Calculated properties

According to r2SCAN+rVV10, PbLuMn2Te8 (space group No. 38) has a maximum on-site magnetic moment of 4.17 μ_B, a J_s of 0.00 T, a Fermi-level spin polarization magnitude of 0.00 % and an energy gain of the FM state over the most stable alternative spin configuration of -388 meV per magnetic atom.